Task: estimate the PBEsol on HSE06 geometries result for a complex of carbon on the arsenic site and an arsenic vacancy in zinc-blende gallium arsenide [F-43m, No. 216] (charge -1, spin 1/2, about C1 symmetry, nucleus: Ga with 3 As at 2.48 to 2.49 Å, with the most spin) (remark: this charge is never the stable one; the isotropic part lacks core polarization).
Answer: A_iso(⁶⁹Ga) 1656 MHz and ⁶⁹Ga anisotropic hyperfine parameter b (A∥ = a + 2b) 54.7 MHz

Q: What does PBEsol on HSE06 geometries give for silver on the gallium site in hexagonal gallium nitride (charge -1, spin 1/2, about C3v symmetry, nucleus: Ga with 4 N at 1.92 to 1.96 Å, 1.92 Å from the atom with the most spin, mean of 3 alike) (remark: the isotropic part lacks core polarization)?
A: The A_iso(⁶⁹Ga) is -41.3 MHz and the ⁶⁹Ga anisotropic hyperfine parameter b (A∥ = a + 2b) is 0.92 MHz.

Task: estimate the DD-PBE0 on HSE06 geometries result for a complex of silicon on the gallium site and titanium on the gallium site in beta-gallium oxide (charge +1, spin 1/2, on the Ga site with 4 O at a mean 1.84 Å and the Ga site with 6 O at a mean 2.00 Å, about Cs symmetry, nucleus: Ga with 4 O at 1.83 to 1.87 Å, 3.46 Å from the atom with the most spin, mean of 2 alike) (remark: rough, as it's sensitive to the k-mesh; the isotropic part lacks core polarization).
Answer: A_iso(⁶⁹Ga) 5.02 MHz and ⁶⁹Ga anisotropic hyperfine parameter b (A∥ = a + 2b) 0.53 MHz

Task: estimate the DD-PBE0 on HSE06 geometries result for a complex of cadmium on the gallium site and an interstitial hydrogen atom in zinc-blende gallium phosphide (charge -1, spin 1/2, about C3v symmetry, nucleus: Ga with 4 P at 2.34 to 2.36 Å, 4.89 Å from the atom with the most spin, mean of 3 alike) (remark: this charge is never the stable one; the isotropic part lacks core polarization).
Answer: A_iso(⁶⁹Ga) 36.9 MHz and ⁶⁹Ga anisotropic hyperfine parameter b (A∥ = a + 2b) 0.94 MHz